DFT results

r²SCAN predicts that Ni₁₆MgY₂ [R3m] has a bulk elastic modulus of 166 GPa.

r²SCAN gives wolframite indium orthotantalate [P2/c] a bulk elastic modulus of 190 GPa. Experiment gives InTaO4 (P2/c) a bulk modulus of 179 GPa (wolframite).

r²SCAN predicts that AuCu3-type Sn₃Y has a bulk elastic modulus of 63 GPa.

r²SCAN predicts that Ni₄YSi [Cmmm] has a bulk elastic modulus of 169 GPa.

r²SCAN gives aluminium tantalate [Pbcn] a bulk elastic modulus of 262 GPa.

r²SCAN gives Ti₈ON₃ [C2/m] a bulk elastic modulus of 191 GPa.

r²SCAN predicts that CaAuIn [Pnma] has a bulk elastic modulus of 65 GPa.

r²SCAN predicts that cubic perovskite strontium cobaltate [Pm-3m] has a bulk elastic modulus of 158 GPa.